First-principles data

With r2SCAN+rVV10, we obtain for Si₂Sb₂Te in P2₁/c a calculated band gap of 0.00 eV.
Calculations on CuGaGeP₃ in P222₁ with r2SCAN+rVV10 yield a calculated band gap of 0.00 eV.
Calculations on TaTcO₄ in I4₁md with HSE06 yield a calculated band gap of 2.03 eV.
Calculations on ZnFe₂S₄ in Pc with HSE06 yield a calculated band gap of 2.24 eV.